DFT results

At the HSE06 level, tetragonal Cl₃CsHg₂ in P4/mmm shows a computed energy band gap of 1.95 eV.
At the r²SCAN level, tetragonal Ag₂C₄N₄Sr in I4/mmm shows a ρ_calc of 3.37 g/cm³, an E_hull (compound itself excluded from the hull) of 353 meV per atom and an atomisation energy per atom of 5.20 eV atom⁻¹.
According to r2SCAN+rVV10, tetragonal Cl₃OOs in P4₂/mnm has a volume per atom of 20.6 Å³ per atom.
At the r²SCAN level, monoclinic NOW in P2₁/m shows a ρ_calc of 11.53 g/cm³ and a DOS(EF) of 0.43 per eV per atom.